Simulation summary

[optB88-vdW on rev-vdW-DF2 geometries] clean monoclinic HfO2(001), ordered monolayer of the amine C8H19N (R-NH2 → RNH2*, R = octyl), 3.79 molecules/nm², 1 per cell (remark: not checked against measurements): reaction energy per molecule (from the uncoated surface and the gas, negative if favourable) = -2.48 eV
[rev-vdW-DF2] unmodified molybdenum (110), ordered monolayer of the phosphonic acid C8H19O3P (R-PO(OH)2 → RPO3* + H2, R = octyl), 3.58 molecules/nm², 1 per cell (remark: not checked against measurements): reaction energy per molecule (from the uncoated surface and the gas, negative if favourable) = -3.92 eV, reaction energy per area (from the uncoated surface and the gas, negative if favourable) = -14.0 eV/nm², work function of the uncoated surface = 4.86 eV
[r²SCAN+rVV10 on rev-vdW-DF2 geometries] unmodified cobalt (0001), ordered monolayer of the carboxylic acid C5H10O2 (R-COOH → RCOO* + ½ H2, R = butyl), 4.76 molecules/nm², 1 per cell (remark: not checked against measurements): reaction energy per molecule (from the uncoated surface and the gas, negative if favourable) = -1.38 eV, work function of the uncoated surface = 5.11 eV
[optB88-vdW on rev-vdW-DF2 geometries] unmodified copper (111), ordered monolayer of the carboxylic acid C7H5F9O2 (R-COOH → RCOO* + ½ H2, R = 1H,1H,2H,2H-perfluorohexyl), 2.6 molecules/nm², 1 per cell (remark: not checked against measurements): reaction energy per molecule (from the uncoated surface and the gas, negative if favourable) = -1.19 eV
[rev-vdW-DF2] α-Al2O3 (surface orientation (0001), no adsorbates), ordered monolayer of the phosphonic acid C4H11O3P (R-PO(OH)2 → RPO3H* + H*, R = butyl, H* on a surface anion), 2.56 molecules/nm², 1 per cell (remark: not checked against measurements; protons moved, so the layer isn't quite the equation's product; includes a rearrangement of the surface): reaction energy per molecule (from the uncoated surface and the gas, negative if favourable) = -4.59 eV, reaction energy per area (from the uncoated surface and the gas, negative if favourable) = -11.7 eV/nm²
[r²SCAN+rVV10 on rev-vdW-DF2 geometries] bare W(110), ordered monolayer of the thiol C10H5F17S (R-SH → RS* + ½ H2, R = 1H,1H,2H,2H-perfluorodecyl), 3.54 molecules per nm², 1 per cell (remark: not checked against measurements): reaction energy per molecule (from the uncoated surface and the gas, negative if favourable) = -3.43 eV, work function of the uncoated surface = 5.02 eV
[r²SCAN+rVV10 on rev-vdW-DF2 geometries] bare TiN(100), ordered monolayer of the phosphonic acid C10H6F17O3P (R-PO(OH)2 → RPO3* + H2, R = 1H,1H,2H,2H-perfluorodecyl), 3.74 molecules per nm², 2 per cell (remark: not checked against measurements): reaction energy per molecule (from the uncoated surface and the gas, negative if favourable) = -4.22 eV, work function of the uncoated surface = 2.78 eV
[rev-vdW-DF2] bare Ru(0001), ordered monolayer of the phosphonic acid C12H24F3O3P (R-PO(OH)2 → RPO3H* + ½ H2, R = 12,12,12-trifluorododecyl), 4.54 molecules per nm², 2 per cell (remark: not checked against measurements): reaction energy per molecule (from the uncoated surface and the gas, negative if favourable) = -3.03 eV, reaction energy per area (from the uncoated surface and the gas, negative if favourable) = -13.7 eV/nm², work function of the uncoated surface = 5.34 eV
[rev-vdW-DF2] adsorbate-free Cu2O(111), ordered monolayer of the carboxylic acid C9H18O2 (R-COOH → RCOO* + H*, R = octyl, H* on a surface anion), 4.84 molecules/nm², 3 per cell (remark: not checked against measurements; a non-stoichiometric surface may be more stable; not every molecule is bonded to the surface; protons moved, so the layer isn't quite the equation's product; includes a rearrangement of the surface): reaction energy per molecule (from the uncoated surface and the gas, negative if favourable) = -1.87 eV, reaction energy per area (from the uncoated surface and the gas, negative if favourable) = -9.1 eV/nm²
[optB88-vdW on rev-vdW-DF2 geometries] hydroxylated α-quartz SiO2(0001) (9.7 geminal silanols/nm²), ordered monolayer of the silanetriol C6H7F9O3Si (O-H* + R-Si(OH)3 → O-Si(OH)2R* + H2O, R = 1H,1H,2H,2H-perfluorohexyl), 3.25 molecules/nm², 2 per cell (remark: not checked against measurements; the silanes aren't cross-linked): reaction energy per molecule (from the uncoated surface and the gas, negative if favourable) = -1.08 eV